Calculated properties

[SevenNet-l3i5+D3(BJ) (machine-learned potential)] InGaPSb (R3m), +3% [11-20] uniaxial strain, lateral dimensions fixed: strain-induced change in total energy = 5.606 meV atom⁻¹, applied uniaxial stress (σ > 0 for tension) = 2.173 GPa
[PET-MAD-S 1.6+D3(BJ) (machine-learned potential)] M'-LuTaO₄ (P2/c), +1.5% biaxial strain parallel to (010), zero out-of-plane strain: strain-induced change in total energy = 7.179 meV atom⁻¹, average in-plane stress (σ_xx + σ_yy)/2 (tensile > 0) = 6.321 GPa
[CHGNet 0.3.0 (machine-learned potential)] IrMn₃Ag₂ (Pm), (001)-plane biaxial strain: -2% (remark: doubtful): strain-induced change in total energy = 4.286 meV atom⁻¹, average in-plane stress (σ_xx + σ_yy)/2 (tensile > 0) = -1.867 GPa
[GFN1-xTB (tight binding)] Nb₈V (I4/mmm), uniaxial strain ε = -2.4% along [001]: strain-induced change in total energy = 1.809 meV atom⁻¹, applied uniaxial stress (σ > 0 for tension) = -1.640 GPa
[r²SCAN] CsPdO₆Br (P312), (11-20)-plane biaxial strain: +2.25%: strain-induced change in total energy = 4.624 meV atom⁻¹, average in-plane stress (σ_xx + σ_yy)/2 (tensile > 0) = 2.182 GPa
[MACE-MPA-0 (machine-learned potential)] RbKMoCl₄Br₂ (C2), uniaxial strain ε = -1.2% along [001]: strain-induced change in total energy = 0.205 meV atom⁻¹, applied uniaxial stress (σ > 0 for tension) = -0.167 GPa
[MS2] YScInN₃ (Imm2), uniaxial strain ε = +1.5% along [001]: strain-induced change in total energy = 2.421 meV atom⁻¹, applied uniaxial stress (σ > 0 for tension) = 4.340 GPa
[PBEsol] In₄GaSb₅ (I-4), +6.75% shear, axes [001] and [100]: strain-induced change in total energy = 13.25 meV atom⁻¹, tangential stress = 1.930 GPa